DFT results

crystal	symmetry	case	functional	remark	result
V4W5	C2/m	(001) surface, 13.0 Å film	PBEsol	-	density of states within about 0.2 eV of the Fermi level 0.848 states/eV per atom
Sc₂Pd₂Ge	C2/c	-	HSE06	-	density of states within about 0.4 eV of the Fermi level 0.366 states/eV per atom
BaRh₂Si₂	P2₁/c	(010) surface, 10.0 Å film	HSE06	-	calculated band gap 0.00 eV
MgCd2Hg2S5	Imm2	(100) surface, 8.2 Å film	r2SCAN	-	electron affinity 4.48 eV
Hg2Zn3Se5	Cm	neutral Se vacancy (site 2 of 5), 30-atom cell	r2SCANh	-	calculated widest gap near the Fermi level 1.105 eV; calculated gap between filled and empty levels 1.105 eV
RhPtGe2	Pmn21	Co substituting for Rh, 1 in 8	r2SCAN+rVV10	doubtful: it includes the strain energy of another functional's geometry	substitution energy 1.17 eV
Zr₂Al₃	Fdd2	-	PBEsol	-	calculated band gap 0.00 eV
CaFe4Sb12	Im-3	Si substituting for Sb, 1 in 24	r2SCAN	doubtful: the cells may be in different spin or electronic states, so their differences needn't come from the stated change	substitution energy 0.67 eV
Be₂CdSe₃	Cc	-	HSE06	-	volume 20.4 Å³/atom
CsHgAlF₆	P312	neutral native Cs interstitial (Csᵢ), 27-atom cell	LDA	-	net spin moment of the cell 0.993 μB; largest spin moment on one atom 0.368 μB
Sc2HfPd3Ge3	Amm2	(110) surface, 5.5 Å film	HSE06	-	density of states within about 0.2 eV of the Fermi level 0.442 states/eV per atom
Rb4Al3In3	Imm2	-	HSE06	-	calculated band gap 0.34 eV
Nb3Rh	Pm-3n	Sc substituting for Nb, 1 in 24	r2SCAN	-	lattice constant a 5.154 Å; mean distance from the doped site to its 14 nearest neighbours 3.010 Å; change in volume per atom 0.310 %
InGa5As3Sb3	Pm	neutral In-on-As antisite (site 3 of 3), 24-atom cell, from the pure elements	r2SCAN	doubtful	formation energy 1.72 eV
Au₆Cu₇	R3̄m	(101̄1) surface, 12.6 Å film	PBEsol	doubtful	density of states within about 0.2 eV of the Fermi level 0.336 states/eV per atom
MgScSe₂	R3m	-	HSE06	-	density of states within about 0.4 eV of the Fermi level 0.438 states/eV per atom